Computed values

Formula & Symmetry & Case & Theory & Remark & Result \\
\hline
Fe$_{5}$Co$_{7}$Pt$_{2}$ & C2/m & neutral Fe$_{\mathrm{Co}}$ (next to 6 Co, 7 Fe and 1 Pt), vs. pure elements, 28 atoms/cell & vdW-DF & doubtful: it includes the strain energy of another functional's geometry & defect formation energy 0.1 eV \\
PtZn$_{2}$Al & P6$_{3}$/mmc & - & HISS & - & density of states N(E) averaged over approximately E$_{F}$ ± 0.4 eV 0.187 states/eV per atom \\